InSbTe in Pnma, temperature: 600, doping: 19 / scattering in proportion to the density of states in r2SCAN with spin-orbit coupling / Seebeck coefficient α at 600 K for 10¹⁹ cm⁻³ electron doping with relaxation time τ ∝ 1/DOS -213 uV/K / thermopower at 600 K for 10¹⁹ cm⁻³ hole doping with a scattering rate proportional to the density of states 362 uV/K